## Mg4CoNi (space group C222)
RPBE results
remark: doubtful: it includes the strain energy of another functional's geometry
ΔE$_{mix}$ vs. P6222 Mg$_{2}$Ni and P6222 Mg$_{2}$Co: 27.34 meV/atom